hydroxylated (101) face of α-cristobalite SiO2 with 4.9 OH nm⁻² present as single silanols, band of the bend of OH bonded to Si (mixed with the Si-O stretch of OH bonded to Si; motion of the slab's own bonds; the lower in wavenumber of 2 such; one mode per cell) at the reacting site before the step O-SiMe3* + AlCl3 → O-AlCl2* + SiMe3Cl (earlier: SiMe3(NMe2) binds at O-H and loses NMe2 as HNMe2), 1.6 nm² supercell; r2SCAN+rVV10; share of the named motion in the band: 39 %